With PET-OMat-S (machine-learned potential), we obtain for a freestanding sheet of TaS2 a lowest ω_opt(Γ) (< 0 if imaginary) of 227.2 cm⁻¹.